compound  symmetry  case  theory  result
Ni6Cu2Sn4BiSb  #1  on the lattice of Ni6Au2Sn4BiSb  N12  density of states within about 0.4 eV of the Fermi level 0.491 states/eV per atom
Mg2HgZnSe3S  Cm  -  PBEsol  mean electron mass 0.13 m_e
Ba4BiI5 (barium bismuth iodide)  #71  -  PBEsol  volume 47.1 Å³/atom
InGa3P2As2  #160  -  HSE06  theoretical smallest direct gap 1.010 eV